Calculations on D022 ZrAl₃ with DFT-r2SCAN yield a minimum over directions of the r2SCAN phonon-limited resistivity ρ at room temperature of 10.96 μΩ·cm, a ρ_max/ρ_min over crystal directions in r2SCAN of 1.08, a ρph(77 K) from Ziman's formula with r2SCAN of 1.09 μΩ·cm, a r2SCAN phonon-limited TCR at room temperature of 0.40 % per K, a Drude mean free time of electrons at room temperature from the r2SCAN functional of 19.3 fs and a Drude plasma frequency calculated with r2SCAN of 4.75 eV.
With DFT-r2SCAN, we obtain for B2 LaIn a minimum over directions of the r2SCAN phonon-limited resistivity ρ at room temperature of 45.89 μΩ·cm.
With DFT-r2SCAN, we obtain for SrAg₂ (space group Imma, no. 74) a minimum over directions of the r2SCAN phonon-limited resistivity ρ at room temperature of 8.10 μΩ·cm, a ρ_max/ρ_min over crystal directions in r2SCAN of 1.67, a ρph(77 K) from Ziman's formula with r2SCAN of 2.18 μΩ·cm, a r2SCAN phonon-limited TCR at room temperature of 0.343 % per K, a Drude mean free time of electrons at room temperature from the r2SCAN functional of 23.1 fs and a Drude plasma frequency calculated with r2SCAN of 4.56 eV.
With DFT-r2SCAN, we obtain for Th₃Ti₂N₆ (space group I4/mmm, no. 139) a minimum over directions of the r2SCAN phonon-limited resistivity ρ at room temperature of 80.85 μΩ·cm, a ρ_max/ρ_min over crystal directions in r2SCAN of 13.02, a ρph(77 K) from Ziman's formula with r2SCAN of 18.50 μΩ·cm, a r2SCAN phonon-limited TCR at room temperature of 0.379 % per K, a Drude mean free time of electrons at room temperature from the r2SCAN functional of 6.2 fs and a Drude plasma frequency calculated with r2SCAN of 2.60 eV.